With HSE12, we obtain for the (001) surface plane of AuAsTe in C2/m, #12 (6.6 Å film) a computed smallest direct gap of 1.760 eV.
Calculations on the (001) surface of K2MgH3F in Immm (13.3 Å film) with HSE06 hybrid DFT yield a computed smallest direct gap of 3.981 eV.
Calculations on the (110) surface plane of SnGe2 in Imma, #74 (8.0 Å film, hydrogen-capped) with r2SCAN meta-GGA yield a computed smallest direct gap of 1.744 eV.
With N12-SX, we obtain for the (100) surface plane of calcium aluminum silicon nitride in P2_1, #4 (4.9 Å film) a computed smallest direct gap of 2.778 eV. As measured, bulk CaAlSiN3 (orthorhombic, Cmc21) has a band gap of 4.91 eV.
With HSE06 hybrid DFT, we obtain for the (100) surface of CoVO4 in C2/m (11.0 Å film) a computed smallest direct gap of 2.930 eV.
With HSE03, we obtain for the (100) surface plane of Ag2GaBO4 in I-4, #82 (7.3 Å film) a computed smallest direct gap of 2.340 eV.
Calculations on the (100) surface plane of InGa4P4Sb in Imm2, #44 (7.9 Å film) with MS-B86bl yield a computed smallest direct gap of 1.333 eV.
With HSE06+D3(BJ), we obtain for Bi2Sb4Se4Te5 in Cm, #8 a computed smallest direct gap of 0.347 eV.